We ran transition-state theory on ωB97M-V//r2SCAN+rVV10 on the reaction O-H* + HfCp2Cl2 → O-Hf(C5H5)2Cl* + HCl (HfCp2Cl2 = dichlorobis(cyclopentadienyl)hafnium) on amorphous Al2O3 with 7.2×10¹⁴ OH/cm² (supercell area 1.11 nm², p_gas = 10 Pa) (remark: not checked against measurements; one patch of a glass that a learned potential made; the slab has a lower form; with estimated vibrations) and found that its Ea for desorption of the gaseous product (Arrhenius, 250 °C) is 0.22 eV and its log10(k_des/s⁻¹) of the gaseous product at 250 °C is 12.6.